Au₃Ge₂Si₃P₆ in I4̄3m (temperature: 300) was studied in HSE06, where its highest principal lattice thermal conductivity at 300 K from the Peierls–Boltzmann equation with the HSE06 hybrid functional equals 0.49 W/m·K, its average lattice thermal conductivity without isotope scattering at 300 K from the Boltzmann transport equation using HSE06 equals 0.51 W/m·K, its four-phonon scattering fraction for heat-carrying phonons at 300 K (BTE, HSE06) equals 20.6 %, its HSE06 BTE mean free path Λ50 at 50% thermal conductivity accumulation at 300 K equals 1.5 nm, its κL along a at 300 K (HSE06, BTE) equals 0.49 W/m·K and its HSE06-BTE κl ∥ b at 300 K equals 0.49 W/m·K.
Within HSE06, Os2GeP2S in Pm (temperature: 300) is found to have a highest principal lattice thermal conductivity at 300 K from the Peierls–Boltzmann equation with the HSE06 hybrid functional of 39.08 W/m·K, an average lattice thermal conductivity without isotope scattering at 300 K from the Boltzmann transport equation using HSE06 of 38.62 W/m·K, a four-phonon scattering fraction for heat-carrying phonons at 300 K (BTE, HSE06) of 1.4 %, a HSE06 BTE mean free path Λ50 at 50% thermal conductivity accumulation at 300 K of 164.1 nm, a κL along a at 300 K (HSE06, BTE) of 35.26 W/m·K and a HSE06-BTE κl ∥ b at 300 K of 39.08 W/m·K.
cupric oxide in Pbam (temperature: 300) was studied in HSE06 (remark: without scattering by spins), where its highest principal lattice thermal conductivity at 300 K from the Peierls–Boltzmann equation with the HSE06 hybrid functional equals 56.61 W/m·K, its average lattice thermal conductivity without isotope scattering at 300 K from the Boltzmann transport equation using HSE06 equals 29.42 W/m·K, its κL along a at 300 K (HSE06, BTE) equals 13.19 W/m·K, its HSE06-BTE κl ∥ b at 300 K equals 16.28 W/m·K and its lattice thermal cond. κ_latt ∥ c (T = 300 K, HSE06, Boltzmann eq.) equals 56.61 W/m·K. When CuO (C2/c) is measured, the thermal conductivity is 17.7 W/(m K) (ceramic, 310.9 K) and the thermal conductivity is 13.5 W/(m K) (298 K).
Within HSE06, perovskite calcium stannate is found to have a highest principal lattice thermal conductivity at 300 K from the Peierls–Boltzmann equation with the HSE06 hybrid functional of 6.93 W/m·K.